DFT results

HSEsol run on YSc₂In₂N₅ (Cmmm, No. 65) (remark: doubtful: it includes the strain energy of another functional's geometry) finished: ΔE relative to the I4mm configuration = 3.258 meV atom⁻¹
optB88-vdW run on BaCaHf2O6 (P4mm), P4mm order with 33% unlike pairs (remark: doubtful: it includes the strain energy of another functional's geometry) finished: ΔE relative to the I4mm configuration = 9.634 meV atom⁻¹
LAK run on YScInN₃ (Cmmm, No. 65) (remark: doubtful: it includes the strain energy of another functional's geometry) finished: ΔE relative to the I4mm configuration = 7.965 meV atom⁻¹
r2SCAN+rVV10 run on PZT 50/50 (P4mm, No. 99), P4mm-ordered, unlike-pair fraction 33% (remark: doubtful: it relaxed to a cell whose proportions differ from the given one's by over 8%) finished: ΔE relative to the I4mm configuration = 6.367 meV atom⁻¹